r2SCAN meta-GGA predicts that a (001) slab of La4Zn2O (lanthanum zinc oxide) (space group I4/mmm) has a vacuum work function of 2.12 eV.
r2SCAN+DMFT at 600 K with a fixed double counting, paramagnetic gives TiTaSi (titanium tantalum silicide) (space group Fddd) a calculated paramagnetic-phase band gap from dynamical mean-field theory of 0.0 eV, a mass renormalisation factor within DMFT of 1.11, an instantaneous local moment (DFT+DMFT) of 1.602 Bohr magnetons and a long-time local moment from DMFT of 0.09 Bohr magnetons.
r2SCAN meta-GGA predicts that MgSc2O4 (space group Fd-3m) has a shear modulus of 81 GPa and a Young's modulus E of 207 GPa.
r2SCAN meta-GGA predicts that 6H-BaTcO3 has a formation energy of -2.42 eV atom⁻¹.